When tetragonal Al3As5B2 (space group I-4m2, tetragonal) is calculated with DFT-PBEsol (remark: without LO-TO splitting), the highest-frequency Γ mode without LO–TO splitting is 604 cm^-1.